compound, system, theory, remark, result
amorphous InGaZnO4 with 6.9 OH per nm², "surface O atom (bonded to Zn and Ga, and to Si of the adsorbate; 0.5 Å below the adsorbate-free surface's top heavy atom) beside reacted Si2Cl6 (split into Cl5Si2 (on O) and Cl (on Ga)), coverage 0.86 per nm²", HSE06 ΔSCF on r2SCAN+rVV10 geometries, "its lab check passed, but had no case like this; one small patch, and a learned potential made the glass; the surface is metastable, as it has a lower form; other products may be lower", "core-level O 1s binding energy (from the vacuum level of the adsorbate-free surface, calibrated to one measured line) 536.45 eV; core-level O 1s binding-energy shift (relative to the substrate's own line) 1.91 eV"
amorphous In-Ga-Zn oxide (In:Ga:Zn = 1:3:2), "Ga atom (neighbours O at 1.84, 1.89, 2.03 and 2.13 Å; H at 1.62 Å; nearest metal Zn at 2.83 Å; 1.62 Å from the defect) at an O vacancy holding one H (charge +1; as H on metal; the missing O was bonded to 3 Ga and 1 Zn; nearest metals Ga at 1.8 Å, Ga at 2.2 Å, Ga at 2.3 Å, Zn at 2.3 Å and Ga at 2.9 Å)", HSE06 ΔSCF on r2SCAN geometries, "not checked against measurements; a learned potential made the glass; without the cell's charged background, about 0.2 eV higher per unit of positive charge", core-level Ga 2p binding-energy shift (relative to its element's mean in the defect-free film) 0.12 eV
hcp-Ru STGB (11-24)[1-100] with Si solute, one solute atom per 0.65 nm², PBEsol, only its sign in r2SCAN was checked against measurements, Rice-Wang change in the work of separation per solute atom (negative if embrittling) (solute left where the cleavage finds it) -0.83 eV
an isolated pair of neutral Se and Zr atoms, "lowest electronic state found, classical scattering by the repulsive part of the potential, by centre-of-mass energy", scalar-relativistic r2SCAN, not checked against measurements, momentum-transfer cross section (at 100 eV) 4.66 Å²; momentum-transfer cross section (at 300 eV) 2.86 Å²; momentum-transfer cross section (at 1000 eV) 1.50 Å²; momentum-transfer cross section (at 3000 eV) 0.802 Å²